Simulation summary

amorphous 4:1:1 indium-gallium-zinc oxide, metal with the most spin at an O vacancy holding one H (charge 0; with one electron trapped on metals) | r²SCAN (remark: not checked against measurements; a learned potential made the glass; this method's Ga and In couplings were 30 to 70% too small in two measured radicals; the isotropic part lacks core polarization; such forms are almost never the stable ones; some sites may ionize in a larger cell; some sites aren't minima in HSE06) | isotropic ¹¹⁵In hyperfine coupling (mean over 4 sites where that is In) 2824 MHz | isotropic ¹¹⁵In HFCC (minimum over 4 sites with In as that atom) 1502 MHz | isotropic part of the ¹¹⁵In hyperfine tensor (highest across 4 sites where the atom concerned is In) 4590 MHz | scatter (1σ) of the isotropic ¹¹⁵In hyperfine coupling (over 4 sites where that is In) 1463 MHz
amorphous In-Zn mixed oxide with a molar In-to-Zn ratio of 1:1, In atom (neighbours O at 2.04, 2.07, 2.30 and 2.43 Å; nearest metal Zn at 2.80 Å; 1.98 Å from the defect) with the most spin in its sphere at an O vacancy (charge +1; the missing O was bonded to 1 In and 2 Zn; nearest metals Zn at 1.8 Å, In at 2.0 Å, Zn at 2.3 Å, Zn at 3.4 Å and Zn at 3.5 Å) | HSE06 on r²SCAN geometries (remark: not checked against measurements; a learned potential made the glass; this method's Ga and In couplings were 30 to 70% too small in two measured radicals; the isotropic part lacks core polarization; this form is never the stable one in HSE06) | isotropic part of the ¹¹⁵In hyperfine tensor 3464 MHz | principal ¹¹⁵In hyperfine coupling constant of least magnitude 3362 MHz | middle eigenvalue of the In-115 hyperfine matrix (ordered by magnitude) 3368 MHz | principal hyperfine parameter Aii of ¹¹⁵In (largest in magnitude) 3662 MHz
amorphous InGaZnO4, In atom (neighbours O at 2.08, 2.10, 2.13, 2.14 and 2.25 Å; nearest metal In at 3.24 Å; 2.37 Å from the defect) at an O vacancy (charge +1; the missing O was bonded to 1 In, 2 Ga and 1 Zn; nearest metals Ga at 2.0 Å, In at 2.4 Å, Ga at 2.5 Å, Ga at 2.8 Å and Zn at 2.9 Å) | LAK on r²SCAN geometries (remark: not checked against measurements; a learned potential made the glass; it may ionize in a larger cell; the isotropic part lacks core polarization; this form is never the stable one in HSE06) | isotropic part of the ¹¹⁵In hyperfine tensor 53.0 MHz | principal ¹¹⁵In hyperfine coupling constant of least magnitude 43.0 MHz | middle eigenvalue of the In-115 hyperfine matrix (ordered by magnitude) 45.0 MHz | principal hyperfine parameter Aii of ¹¹⁵In (largest in magnitude) 70.0 MHz
amorphous In-Zn oxide (In:Zn = 1:2), In atom (neighbours O at 2.05, 2.08, 2.10, 2.18 and 2.63 Å; nearest metal Zn at 2.89 Å; 2.15 Å from the defect) at an O vacancy (charge +1; the missing O was bonded to 2 In and 1 Zn; nearest metals Zn at 1.7 Å, In at 2.1 Å, In at 2.1 Å, Zn at 2.9 Å and Zn at 3.2 Å) | LAK on r²SCAN geometries (remark: not checked against measurements; a learned potential made the glass; the isotropic part lacks core polarization; this form is never the stable one in HSE06) | isotropic part of the ¹¹⁵In hyperfine tensor 37.0 MHz | principal ¹¹⁵In hyperfine coupling constant of least magnitude 15.0 MHz | middle eigenvalue of the In-115 hyperfine matrix (ordered by magnitude) 20.0 MHz | principal hyperfine parameter Aii of ¹¹⁵In (largest in magnitude) 77.0 MHz
amorphous In-Ga-Zn oxide (In:Ga:Zn = 1:3:6), In atom (neighbours O at 2.07, 2.07, 2.12, 2.13 and 2.20 Å; nearest metal Zn at 3.18 Å; 5.12 Å from the defect) at an O vacancy (charge +1; the missing O was bonded to 2 Ga and 1 Zn; nearest metals Ga at 1.1 Å, Ga at 2.1 Å, Zn at 2.4 Å, Zn at 3.1 Å and Zn at 3.6 Å) | LAK on r²SCAN geometries (remark: not checked against measurements; a learned potential made the glass; the isotropic part lacks core polarization; this form is never the stable one in HSE06) | isotropic part of the ¹¹⁵In hyperfine tensor 28.9 MHz | principal ¹¹⁵In hyperfine coupling constant of least magnitude 26.7 MHz | middle eigenvalue of the In-115 hyperfine matrix (ordered by magnitude) 27.3 MHz | principal hyperfine parameter Aii of ¹¹⁵In (largest in magnitude) 32.6 MHz
amorphous 5:1:3 indium-gallium-zinc oxide, In atom (neighbours O at 2.08, 2.15, 2.18, 2.22, 2.31 and 2.37 Å; nearest metal Zn at 3.01 Å; 2.67 Å from the defect) at interstitial H (charge 0; as H on metal; nearest metals Zn at 1.7 Å, In at 2.7 Å, In at 2.9 Å, Zn at 2.9 Å and In at 3.5 Å) | HSE06 on r²SCAN geometries (remark: a learned potential made the glass; the structure isn't a minimum in HSE06; this method's Ga and In couplings were 30 to 70% too small in two measured radicals; the isotropic part lacks core polarization; this form is never the stable one in HSE06) | isotropic part of the ¹¹⁵In hyperfine tensor -83.5 MHz | principal ¹¹⁵In hyperfine coupling constant of least magnitude -81.4 MHz | middle eigenvalue of the In-115 hyperfine matrix (ordered by magnitude) -83.4 MHz | principal hyperfine parameter Aii of ¹¹⁵In (largest in magnitude) -85.7 MHz
amorphous In-Ga-Zn oxide (In:Ga:Zn = 1:1:4), In atom (neighbours O at 2.09, 2.11, 2.12, 2.13 and 2.21 Å; nearest metal Zn at 2.98 Å; 3.13 Å from the defect) at interstitial H (charge 0; as H on metal; nearest metals Zn at 1.8 Å, Zn at 1.8 Å, Ga at 3.1 Å, In at 3.1 Å and Zn at 3.2 Å) | HSE06 on r²SCAN geometries (remark: a learned potential made the glass; the structure isn't a minimum in HSE06; this method's Ga and In couplings were 30 to 70% too small in two measured radicals; the isotropic part lacks core polarization; this form is never the stable one in HSE06) | isotropic part of the ¹¹⁵In hyperfine tensor -55.2 MHz | principal ¹¹⁵In hyperfine coupling constant of least magnitude -53.8 MHz | middle eigenvalue of the In-115 hyperfine matrix (ordered by magnitude) -54.3 MHz | principal hyperfine parameter Aii of ¹¹⁵In (largest in magnitude) -57.6 MHz
amorphous In-Ga mixed oxide with a molar In-to-Ga ratio of 1:2, In atom (neighbours O at 2.09, 2.12, 2.19, 2.20, 2.33 and 2.38 Å; nearest metal Ga at 3.26 Å; 6.25 Å from the defect) at an O vacancy holding one H (charge 0; as H on metal; the missing O was bonded to 1 In and 2 Ga; nearest metals Ga at 1.6 Å, Ga at 1.7 Å, In at 2.9 Å, Ga at 3.1 Å and Ga at 3.2 Å) | HSE06 on r²SCAN geometries (remark: not checked against measurements; a learned potential made the glass; this method's Ga and In couplings were 30 to 70% too small in two measured radicals; the isotropic part lacks core polarization; this form is never the stable one in HSE06) | isotropic part of the ¹¹⁵In hyperfine tensor 54.3 MHz | principal ¹¹⁵In hyperfine coupling constant of least magnitude 51.8 MHz | middle eigenvalue of the In-115 hyperfine matrix (ordered by magnitude) 52.1 MHz | principal hyperfine parameter Aii of ¹¹⁵In (largest in magnitude) 58.9 MHz
amorphous 4:2:3 indium-gallium-zinc oxide, In atom (neighbours O at 2.11, 2.14, 2.30, 2.35, 2.39 and 2.56 Å; nearest metal Ga at 3.03 Å; 2.07 Å from the defect) at an O vacancy (charge +1; the missing O was bonded to 2 In and 1 Ga; nearest metals Ga at 1.7 Å, In at 2.0 Å, In at 2.1 Å, In at 3.1 Å and Ga at 3.2 Å) | LAK on r²SCAN geometries (remark: not checked against measurements; a learned potential made the glass; the isotropic part lacks core polarization; this form is never the stable one in HSE06) | isotropic part of the ¹¹⁵In hyperfine tensor 903 MHz | principal ¹¹⁵In hyperfine coupling constant of least magnitude 857 MHz | middle eigenvalue of the In-115 hyperfine matrix (ordered by magnitude) 859 MHz | principal hyperfine parameter Aii of ¹¹⁵In (largest in magnitude) 992 MHz
amorphous In-Zn mixed oxide with a molar In-to-Zn ratio of 5:1, In atom (neighbours O at 2.01, 2.19, 2.19, 2.20 and 2.47 Å; H at 1.95 Å; nearest metal Zn at 2.96 Å; 1.95 Å from the defect) at an O vacancy holding two H (charge +1; as two H on metals; the missing O was bonded to 4 In and 1 Zn; nearest metals Zn at 1.9 Å, In at 2.4 Å, In at 2.6 Å, In at 2.8 Å and In at 2.8 Å) | r²SCAN (remark: a learned potential made the glass; the structure isn't a minimum in HSE06; this method's Ga and In couplings were 30 to 70% too small in two measured radicals; the isotropic part lacks core polarization; this form is never the stable one in HSE06) | isotropic part of the ¹¹⁵In hyperfine tensor 264 MHz | principal ¹¹⁵In hyperfine coupling constant of least magnitude 241 MHz | middle eigenvalue of the In-115 hyperfine matrix (ordered by magnitude) 244 MHz | principal hyperfine parameter Aii of ¹¹⁵In (largest in magnitude) 308 MHz
amorphous In-Ga-Zn oxide (In:Ga:Zn = 3:2:1), In atom (neighbours O at 2.10, 2.17, 2.24, 2.24, 2.25 and 2.40 Å; nearest metal Ga at 3.06 Å; 4.6 Å from the defect) at an O vacancy (charge +1; the missing O was bonded to 3 In and 1 Ga; nearest metals Ga at 1.8 Å, In at 2.3 Å, In at 2.6 Å, In at 2.7 Å and In at 3.7 Å) | LAK on r²SCAN geometries (remark: not checked against measurements; a learned potential made the glass; the isotropic part lacks core polarization; this form is never the stable one in HSE06) | isotropic part of the ¹¹⁵In hyperfine tensor 86.0 MHz | principal ¹¹⁵In hyperfine coupling constant of least magnitude 84.0 MHz | middle eigenvalue of the In-115 hyperfine matrix (ordered by magnitude) 84.0 MHz | principal hyperfine parameter Aii of ¹¹⁵In (largest in magnitude) 90.0 MHz
amorphous 3:1:1 indium-gallium-zinc oxide, In atom (neighbours O at 2.10, 2.11, 2.19, 2.21, 2.22 and 2.33 Å; nearest metal In at 3.00 Å; 3.0 Å from the defect) at interstitial H (charge 0; as H on metal; nearest metals Zn at 1.7 Å, Zn at 2.0 Å, In at 2.9 Å, In at 3.0 Å and In at 3.2 Å) | HSE06 on r²SCAN geometries (remark: a learned potential made the glass; the structure isn't a minimum in HSE06; this method's Ga and In couplings were 30 to 70% too small in two measured radicals; the isotropic part lacks core polarization; this form is never the stable one in HSE06) | isotropic part of the ¹¹⁵In hyperfine tensor -52.6 MHz | principal ¹¹⁵In hyperfine coupling constant of least magnitude -51.7 MHz | middle eigenvalue of the In-115 hyperfine matrix (ordered by magnitude) -52.3 MHz | principal hyperfine parameter Aii of ¹¹⁵In (largest in magnitude) -53.6 MHz